HSE06 (partly with r2SCAN force constants) + T-matrix and Boltzmann transport gives gadolinium at the indium position in GaInZnO4 (R3m, rhombohedral) (ordered model, charge q = 0, n_def = 1×10²⁰ cm⁻³) (remark: the same calculation in r2SCAN missed its lab check; the real, disordered material conducts heat much less well) a mean phonon-defect scattering rate at 0.5 THz (force-constant perturbation only) of 0.0020 ns⁻¹, a mean phonon-defect scattering rate at 1 THz (force-constant perturbation only) of 0.030 ns⁻¹, a mean phonon-defect scattering rate at 1.5 THz (force-constant perturbation only) of 0.15 ns⁻¹, a mean phonon-defect scattering rate at 2 THz (force-constant perturbation only) of 0.79 ns⁻¹, a mean phonon-defect scattering rate at 3 THz (force-constant perturbation only) of 18 ns⁻¹ and a mean phonon-defect scattering rate at 4 THz (force-constant perturbation only) of 18 ns⁻¹. PBEsol (partly with r2SCAN force constants) + T-matrix and Boltzmann transport gives Au on Ga's site in zinc-blende GaAs (F-43m) (neutral, 2 unpaired electrons, 1e20 defects/cm³) (remark: the same calculation in r2SCAN missed its lab check; leaves out scattering by the defect's spin or reorientation; rough, as its electronic state depends on the k-points) a mean phonon-defect scattering rate at 0.5 THz (force-constant perturbation only) of 0.36 ns⁻¹, a mean phonon-defect scattering rate at 1 THz (force-constant perturbation only) of 14 ns⁻¹, a mean phonon-defect scattering rate at 1.5 THz (force-constant perturbation only) of 110 ns⁻¹, a mean phonon-defect scattering rate at 2 THz (force-constant perturbation only) of 63 ns⁻¹, a mean phonon-defect scattering rate at 3 THz (force-constant perturbation only) of 50 ns⁻¹ and a mean phonon-defect scattering rate at 4 THz (force-constant perturbation only) of 6.5 ns⁻¹. r2SCAN + T-matrix and Boltzmann transport gives hafnium at the aluminum position in AlSb (F-43m, cubic) (q = +1, defect density 1×10²⁰ cm⁻³, without phonon-carrier scattering) (remark: this method missed its lab check on dopants that give free carriers; the defect's scattering is probably a little low) a mean phonon-defect scattering rate at 0.5 THz (force-constant perturbation only) of 0.12 ns⁻¹, a mean phonon-defect scattering rate at 1 THz (force-constant perturbation only) of 2.8 ns⁻¹, a mean phonon-defect scattering rate at 1.5 THz (force-constant perturbation only) of 33 ns⁻¹, a mean phonon-defect scattering rate at 2 THz (force-constant perturbation only) of 67 ns⁻¹ and a mean phonon-defect scattering rate at 3 THz (force-constant perturbation only) of 40 ns⁻¹. PBEsol (partly with r2SCAN force constants) + T-matrix and Boltzmann transport gives chromium at the gallium position in beta-Ga2O3 (C2/m, monoclinic) (Ga octahedral site, q=+1, 2 unpaired spins, no phonon scattering by free carriers, 1E20 cm-3) (remark: the same calculation in r2SCAN missed its lab check on dopants that give free carriers; the defect's scattering is probably a little low; leaves out scattering by the defect's spin or reorientation; the change in the bonds probably reaches beyond the atoms calculated; sensitive to a small gap between the defect's levels) a mean phonon-defect scattering rate at 1.5 THz (force-constant perturbation only) of 2.5 ns⁻¹, a mean phonon-defect scattering rate at 2 THz (force-constant perturbation only) of 12 ns⁻¹, a mean phonon-defect scattering rate at 3 THz (force-constant perturbation only) of 49 ns⁻¹, a mean phonon-defect scattering rate at 4 THz (force-constant perturbation only) of 38 ns⁻¹ and a mean phonon-defect scattering rate at 6 THz (force-constant perturbation only) of 50 ns⁻¹. PBEsol (partly with r2SCAN force constants) + T-matrix and Boltzmann transport predicts that the iron interstitial in α-Al2O3 (1 × 10^20 defects per cm^3, each with charge +1 and 3 unpaired electrons, no phonon scattering by free carriers) (remark: the same calculation in r2SCAN missed its lab check on dopants that give free carriers; the defect's scattering is probably a little low; leaves out scattering by the defect's spin or reorientation; sensitive to a small gap between the defect's levels) has a mean phonon-defect scattering rate at 2 THz (force-constant perturbation only) of 2.6 ns⁻¹, a mean phonon-defect scattering rate at 3 THz (force-constant perturbation only) of 17 ns⁻¹, a mean phonon-defect scattering rate at 4 THz (force-constant perturbation only) of 64 ns⁻¹, a mean phonon-defect scattering rate at 6 THz (force-constant perturbation only) of 170 ns⁻¹, a mean phonon-defect scattering rate at 8 THz (force-constant perturbation only) of 160 ns⁻¹ and a mean phonon-defect scattering rate at 12 THz (force-constant perturbation only) of 160 ns⁻¹. PBEsol (partly with r2SCAN force constants) + T-matrix and Boltzmann transport gives the tantalum interstitial in 4H-SiC (4H phase, 1 × 10^20 cm^-3 of defects with charge +3, ignoring phonon scattering by free carriers) (remark: the same calculation in r2SCAN missed its lab check on dopants that give free carriers; the defect's scattering is probably a little low; from a small supercell, whose images affect the defect strongly) a mean phonon-defect scattering rate at 2 THz (force-constant perturbation only) of 0.45 ns⁻¹, a mean phonon-defect scattering rate at 3 THz (force-constant perturbation only) of 2.9 ns⁻¹, a mean phonon-defect scattering rate at 4 THz (force-constant perturbation only) of 13 ns⁻¹, a mean phonon-defect scattering rate at 6 THz (force-constant perturbation only) of 120 ns⁻¹, a mean phonon-defect scattering rate at 8 THz (force-constant perturbation only) of 170 ns⁻¹ and a mean phonon-defect scattering rate at 12 THz (force-constant perturbation only) of 210 ns⁻¹. HSE06 (partly with r2SCAN force constants) + T-matrix and Boltzmann transport gives the carbon interstitial in cubic GaP (defect charge +1, spin moment 1 μ_B, 1×10²⁰ defects per cm³, phonon-electron scattering not included) (remark: the same calculation in r2SCAN missed its lab check on dopants that give free carriers; the defect's scattering is probably a little low; leaves out scattering by the defect's spin or reorientation; from a small supercell, whose images affect the defect strongly) a mean phonon-defect scattering rate at 0.5 THz (force-constant perturbation only) of 0.038 ns⁻¹, a mean phonon-defect scattering rate at 1 THz (force-constant perturbation only) of 0.75 ns⁻¹, a mean phonon-defect scattering rate at 1.5 THz (force-constant perturbation only) of 5.9 ns⁻¹, a mean phonon-defect scattering rate at 2 THz (force-constant perturbation only) of 43 ns⁻¹ and a mean phonon-defect scattering rate at 3 THz (force-constant perturbation only) of 62 ns⁻¹. r2SCAN + T-matrix and Boltzmann transport gives the sodium interstitial in C (Fd-3m, cubic) (q = -1, defect density 1×10²⁰ cm⁻³, without phonon-carrier scattering) (remark: this method missed its lab check on dopants that give free carriers) a mean phonon-defect scattering rate at 4 THz (force-constant perturbation only) of 1.6 ns⁻¹, a mean phonon-defect scattering rate at 6 THz (force-constant perturbation only) of 11 ns⁻¹, a mean phonon-defect scattering rate at 8 THz (force-constant perturbation only) of 48 ns⁻¹, a mean phonon-defect scattering rate at 12 THz (force-constant perturbation only) of 240 ns⁻¹, a mean phonon-defect scattering rate at 16 THz (force-constant perturbation only) of 250 ns⁻¹ and a mean phonon-defect scattering rate at 24 THz (force-constant perturbation only) of 220 ns⁻¹. PBEsol (partly with r2SCAN force constants) + T-matrix and Boltzmann transport predicts that interstitial Fe in wurtzite ZnO (P63mc) (charge +2, 4 unpaired electrons, no free-carrier scattering, 1e20 defects/cm³) (remark: the same calculation in r2SCAN missed its lab check on dopants that give free carriers; the defect's scattering is probably a little low; leaves out scattering by the defect's spin or reorientation; the longest shear waves are probably too slow; sensitive to a small gap between the defect's levels) has a mean phonon-defect scattering rate at 0.5 THz (force-constant perturbation only) of 0.034 ns⁻¹ and a mean phonon-defect scattering rate at 1 THz (force-constant perturbation only) of 0.85 ns⁻¹. HSE06 (partly with r2SCAN force constants) + T-matrix and Boltzmann transport gives interstitial B in zinc-blende AlP (F-43m) (charge +1, no free-carrier scattering, 1e20 defects/cm³) (remark: the same calculation in r2SCAN missed its lab check on dopants that give free carriers; the defect's scattering is probably a little low; from a small supercell, whose images affect the defect strongly) a mean phonon-defect scattering rate at 1 THz (force-constant perturbation only) of 0.28 ns⁻¹, a mean phonon-defect scattering rate at 1.5 THz (force-constant perturbation only) of 2.0 ns⁻¹, a mean phonon-defect scattering rate at 2 THz (force-constant perturbation only) of 12 ns⁻¹, a mean phonon-defect scattering rate at 3 THz (force-constant perturbation only) of 200 ns⁻¹, a mean phonon-defect scattering rate at 4 THz (force-constant perturbation only) of 92 ns⁻¹ and a mean phonon-defect scattering rate at 6 THz (force-constant perturbation only) of 71 ns⁻¹.